Simulation summary

1. vapor-phase conversion of RhH(CO)$_{3}$ into RhH(SiH$_{3}$)$_{2}$(CO)$_{3}$ via Si$_{2}$H$_{6}$ oxidative addition: transition-state theory with Eckart tunneling on PBE0-D3(BJ)//ωB97X-D3(BJ) (remark: the same calculation in ωB97M-V missed its lab check on rates; may be far slower at low pressure) log10 of the bimolecular rate constant in cm³/(molecule·s) at 100 °C (high-pressure limit) -16.4, log10 of the bimolecular rate constant in cm³/(molecule·s) at 200 °C (high-pressure limit) -16.0, log10 of the bimolecular rate constant in cm³/(molecule·s) at 300 °C (high-pressure limit) -15.7, log10 of the bimolecular rate constant in cm³/(molecule·s) at 400 °C (high-pressure limit) -15.5